Calculated properties

| compound | space group | system | functional | remark | result |
|---|---|---|---|---|---|
| Be2Ru | P63/mmc | - | MS-PBEl | - | N(E) within ~0.4 eV of E$_F$ 0.608 states/eV per atom |
| Ir$_3$Y$_2$LaMg$_3$ | Amm2 | - | HSE12 | - | N(E) within ~0.2 eV of E$_F$ 0.399 states/eV per atom |
| ThSi2-type YSi$_2$ | I4$_1$/amd | Hf atom occupying an Y lattice site, 1 out of 10 | r2SCAN+SOC | doubtful: it includes the strain energy of another functional's geometry | substitutional energy 1.6 eV |
| ZnCu$_2$GeTeSe$_3$ | P1 | - | PET-MAD-S 1.6 (machine-learned potential) | - | incompressibility 59 GPa |
| Mo$_3$WS$_2$Te$_6$ | Pm | Bi atom occupying a Mo lattice site (site 3 of 3), 1 out of 6 | r2SCAN+D3(BJ) | - | N(E) within ~0.4 eV of E$_F$ 0.322 states/eV per atom |
| Zn$_2$Cd$_5$Se$_3$Te$_4$ | P1 | neutral Te vacancy defect (site 1 of 4), 28-atom supercell, referenced to the pure elements | DFT-HSE06 | doubtful: it includes the strain energy of another functional's geometry | energy of formation 2.6 eV |
| InAl3As3Sb | Cm | - | DFT (LDA) | - | computed minimum vertical band gap 0.637 eV |
| La$_2$SrO$_4$ | Fd$\bar{3}$m | Hf atom occupying a La lattice site, 1 out of 8 | vdW-DF2 | doubtful: the moment doesn't fit the electron count, so bands are partly filled on this k-mesh | computed maximum gap around the Fermi energy 3.221 eV; computed HOMO-LUMO gap 0.000 eV |
| PtK$_2$H$_4$ | P4$_2$/mnm | (100) surface plane, 8.3-Å-thick slab | DFT-HSE06 | - | computed minimum vertical band gap 4.051 eV |
| Rh$_2$Si | Pnma | (001) surface plane, 11.1-Å-thick slab | SCAN+rVV10 | - | N(E) within ~0.2 eV of E$_F$ 0.710 states/eV per atom |
| Ni$_3$W | Pm$\bar{3}$n | Pt atom occupying a Ni lattice site, 16.7% Pt doping | AM05 | - | N(E) within ~0.4 eV of E$_F$ 0.420 states/eV per atom |
| Ru$_2$Cr | Pnma | (100) surface plane, 5.1-Å-thick slab | PET-OMat-S (machine-learned potential) | - | surface energy γ 2.7 J/m^2 |
| Cs2K2CdAsP | R3m | - | DFT-r2SCAN | - | average electron effective mass 0.30 m0 |
| CaMnIn4S8 | R3m | - | DFT (LDA) | not the ground state | N(E) within ~0.4 eV of E$_F$ 0.141 states/eV per atom; spin polarisation of the electronic states near the Fermi level 77.79 %; largest local spin magnetic moment μ$_{spin}$ 4.394 Bohr magnetons |
| TbOCl | P4/nmm | (100) surface, 5.8 Å film | DFT-r2SCAN | doubtful: the cell isn't fully relaxed | surface energy γ 1.0 J/m^2 |
| Ti$_2$AgLi$_3$K$_4$S$_8$ | P1 | - | DFT-r2SCAN | - | calculated density 2.404 g/cm³; mean NN distance 2.493 Å; unit cell dimension a 7.246 Å; unit-cell parameter b 8.117 Å; c-axis lattice parameter 8.278 Å; avg. distance from Ag to its 3 NNs 2.541 Å |
| Sn$_5$SiGe$_6$ | P1 | Bi atom occupying a Sn lattice site (next to 3 Ge and 1 Sn), 1 out of 10 | rev-vdW-DF2 | - | N(E) within ~0.4 eV of E$_F$ 0.175 states/eV per atom |
| Tl$_2$PdF$_6$ | P$\bar{3}$m1 | Pb atom occupying a Tl lattice site, 1 out of 6 | optB88-vdW | doubtful: it includes the strain energy of another functional's geometry | substitutional energy -0.9 eV |
| Sn$_2$Ir$_3$Ti$_2$ | R3m | (11$\bar{2}$0) surface plane, 8.8-Å-thick slab | DFT-r2SCAN | - | surface energy γ 1.4 J/m^2 |
| AgPdV$_2$S$_4$ | P$\bar{3}$m1 | (11$\bar{2}$0) surface plane, 4.7-Å-thick slab | DFT-PBEsol | - | electron work function 4.9 eV |
| Ni$_5$PdPtFe | Amm2 | Zn atom occupying a Pt lattice site, 1 out of 4 | DFT-PBEsol | - | unit cell dimension a 3.569 Å; unit-cell parameter b 7.178 Å; c-axis lattice parameter 7.272 Å; mean dopant–neighbour distance over the 12 closest atoms 2.545 Å; volume change per atom -0.905 % |
| Sc2AlN3 | P21/m | (100) surface, 5.3 Å film | r2SCAN+D3(BJ) | - | surface energy γ 4.1 J/m^2 |
| Al$_3$Ni$_5$ | Cmmm | Pd atom occupying a Ni lattice site (next to 6 Al and 6 Ni), 1 out of 20 | DFT-PBEsol | - | N(E) within ~0.4 eV of E$_F$ 0.446 states/eV per atom |
| SnTi$_4$PN$_2$ | P$\bar{6}$m2 | - | DFT-PBEsol | - | computed band gap 0.0 eV |